crystal, space group, system, functional, remark, result
Al10 O16 Zn1, R3m, Zn vacancy (V_Zn), r2SCAN with HSE06 band edges, -, unpaired-spin count for q = -1 1; unpaired-spin count for q = -2 0.00
F3 K1 Sr1, Pmmn, -, r2SCAN meta-GGA, -, ΔHf -3.65 eV per atom
B2 Ca1 Li4 O6, Pnnm, "B vacancy (V_B), growth conditions giving the lowest defect formation energy", r2SCAN with HSE06 band edges, -, "defect formation energy ΔHD,q (q = +2, EF = EV) 0.42 eV; defect formation energy ΔHD,q (q = +1, EF = EV) 0.93 eV; defect formation energy ΔHD,q (q = 0, EF = EV) 3.21 eV; defect formation energy ΔHD,q (q = -1, EF = EV) 6.04 eV; defect formation energy ΔHD,q (q = -2, EF = EV) 9.55 eV; defect formation energy ΔHD,q (q = -3, EF = EV) 13.29 eV"
K6 Mg1 O4, P6_3mc, "(11-20) facet, top layer K, then KO, from the bulk band edges", r2SCAN meta-GGA, "The ionisation energy lies outside the usual range, so it may be wrong", electron affinity (EA) -0.56 eV
ordered CdTe0.5Se0.25S0.25, I-42m, "Cd vacancy (V_Cd), growth conditions giving the lowest defect formation energy", r2SCAN+rVV10 with HSE06 band edges, further charges may be stable, "defect formation energy ΔHD,q (q = +3, EF = EV) 1.91 eV; defect formation energy ΔHD,q (q = +2, EF = EV) 1.50 eV; defect formation energy ΔHD,q (q = +1, EF = EV) 2.26 eV; defect formation energy ΔHD,q (q = 0, EF = EV) 1.74 eV; defect formation energy ΔHD,q (q = -1, EF = EV) 2.49 eV; defect formation energy ΔHD,q (q = -2, EF = EV) 3.12 eV"
wurtzite ZnO, -, complex formed by Zn-site Si and O-site F (Si_Zn–F_O), PBE0, -, "pairing energy (F_O (q = +1) + Si_Zn (q = +2) → (F_O-Si_Zn) (q = +3), energy cost of separating the pair) -1.40 eV"
BaRu2O6, P-31m, "(0001) surface, ending in half a plane of Ba over 3 O", r2SCAN meta-GGA, -, sphere-integrated magnetic moment of the topmost ruthenium atoms 1.33 μ_B
NaVO2F2, P21, "Cl on O's site, site 2a at 0.22 0.04 0.56", HSE06 hybrid DFT, further charges may be stable, donor level (+/0) above Ev 2.13 eV; donor level (+/0) below Ec 1.73 eV